Calculated properties

compound	case	theory	remark	energy relative to 0.25 perovskite SrTiO3 + 0.75 perovskite CaTiO3 [meV per formula unit]
(001)-oriented SrTiO3/CaTiO3 perovskite superlattice	1 and 3 cation planes in turn, stress-free	DFT-LDA	not checked against measurements	40.5